DFT results

Task: estimate the HSE06 result for a (110) film of Nb2RuTe4 (about 11 Å thick (on the ordered crystal's own axes), with S for the outermost Te).
Answer: D(E) averaged from about 0.2 eV below to about 0.2 eV above EF 0.363 states/eV per atom

Task: estimate the PBEsol result for Ag₄Cu (space group C2/m).
Answer: D(E) averaged from about 0.2 eV below to about 0.2 eV above EF 0.263 states/eV per atom

Task: estimate the PBEsol result for a (100) thin film of BaZnAl₃ (roughly 13 Å in thickness, outermost Zn sites occupied by Ga).
Answer: D(E) averaged from about 0.2 eV below to about 0.2 eV above EF 0.420 states/eV per atom

Q: What does HSEsol give for the (001) surface of IrCo₈ (space group I4/mmm) (5.3 Å thick film) (remark: doubtful: the cells may be in different spin or electronic states, so their differences needn't come from the stated change)?
A: The D(E) averaged from about 0.2 eV below to about 0.2 eV above EF is 0.242 states/eV per atom, the degree of spin polarisation around EF is -24.89 % and the highest spin moment of any atom is 2.222 μB.

Q: What does PBEsol give for the (001) surface of Y₃Cu₂Zn₄ (space group C2/m) (7.6 Å thick film)?
A: The D(E) averaged from about 0.2 eV below to about 0.2 eV above EF is 0.959 states/eV per atom.

Task: estimate the WC result for the (110) surface of MnFe₃PtNi₃ (space group P4mm) (3.7 Å thick film).
Answer: D(E) averaged from about 0.2 eV below to about 0.2 eV above EF 1.000 states/eV per atom and highest spin moment of any atom 4.106 μB

Q: What does PBEsol give for the (11-20) surface of TlMnVCl₆ (space group P312) (12.6 Å thick film)?
A: The D(E) averaged from about 0.2 eV below to about 0.2 eV above EF is 0.556 states/eV per atom, the degree of spin polarisation around EF is 100 % and the highest spin moment of any atom is 4.361 μB.

Q: What does PBEsol give for the (100) surface of Ti₄Fe (space group I4/m) (7.1 Å thick film)?
A: The D(E) averaged from about 0.2 eV below to about 0.2 eV above EF is 1.460 states/eV per atom.

Q: What does BEEF-vdW give for the (110) surface of ScNiAl₄ (space group P2₁/m) (7.6 Å thick film)?
A: The D(E) averaged from about 0.2 eV below to about 0.2 eV above EF is 0.586 states/eV per atom.

Task: estimate the PBEsol result for Y₅Au₄Al (space group P4/mmm).
Answer: D(E) averaged from about 0.2 eV below to about 0.2 eV above EF 0.590 states/eV per atom, modulus of rigidity (Hill average) 35.40 GPa, Young's modulus E in the Hill approximation 93.76 GPa, C11 128.3 GPa, C12 71.92 GPa and C13 69.77 GPa

Q: What does PBEsol give for Mn₄AlC₂As (space group P-6m2)?
A: The D(E) averaged from about 0.2 eV below to about 0.2 eV above EF is 0.567 states/eV per atom, the degree of spin polarisation around EF is -28.48 %, the modulus of rigidity (Hill average) is 99.91 GPa, the Young's modulus E in the Hill approximation is 257.2 GPa, the C11 is 322.0 GPa and the C12 is 127.4 GPa.

Task: estimate the r2SCAN result for the (11-20) surface of CdBiSb (space group P3m1) (6.4 Å thick film).
Answer: D(E) averaged from about 0.2 eV below to about 0.2 eV above EF 0.159 states/eV per atom

Q: What does LDA give for HfZr2STe5 (space group Cm)?
A: The D(E) averaged from about 0.2 eV below to about 0.2 eV above EF is 0.248 states/eV per atom.

Q: What does HSE12s give for a two-dimensional (2D) nanosheet of h-W₂N₃ (1 monolayer)?
A: The D(E) averaged from about 0.2 eV below to about 0.2 eV above EF is 0.289 states/eV per atom.

Task: estimate the PBEsol result for the (010) surface of Hf₃Zr₆N (space group Cmc2₁) (8.4 Å thick film).
Answer: D(E) averaged from about 0.2 eV below to about 0.2 eV above EF 1.142 states/eV per atom

Task: estimate the PBEsol result for Pd₄Cu₃In₂ (space group C2/m).
Answer: D(E) averaged from about 0.2 eV below to about 0.2 eV above EF 0.372 states/eV per atom